- Fe5MnNi6 (Immm, orthorhombic): DFT-r2SCAN near-Fermi-level density of states (DOS, window half-width ≈ 0.4 eV) 0.622 states/eV per atom, spin polarisation near the Fermi level -50.84 %, max. atomic spin moment m_s 3.304 μ_B
- Rb2SBr4 (I4/mmm), +4.5% shear strain between [100] and [001]: DFT-HSE06 (remark: doubtful: two programs disagree under PBEsol) hole eff. mass (directional harmonic avg.) 7.031 m0
- Sn2Si2CGe3 (Cmm2, orthorhombic): DFT (LDA) near-Fermi-level density of states (DOS, window half-width ≈ 0.2 eV) 0.161 states/eV per atom
- Y2PdZnO6 (R-3, rhombohedral): DFT-HSE06 mean atomic volume 11.8 Å³/atom
- NaAgC2N2 (R-3m, rhombohedral): DFT (LDA) electron effective mass m* 0.44 m0
- HgZn5STe3Se2 (Pm): DFT-PBEsol ΔH_f -0.46 eV atom⁻¹
- CdSnCl6 (R-3, rhombohedral): DFT-PBEsol (remark: doubtful) hole eff. mass (directional harmonic avg.) 1.983 m0
- BaHfPb2O6 (F-43m, cubic): DFT-PBEsol ΔH_f -2.14 eV atom⁻¹